First-principles data

According to r2SCAN+rVV10//rev-vdW-DF2, the reaction cyclo[CH(O)CHCHCHCH]* → (Cp)* + O* on Ir(111) (remark: the same calculation in rev-vdW-DF2 missed its lab check) has an activation barrier from the adsorbed reactant of 1.07 eV.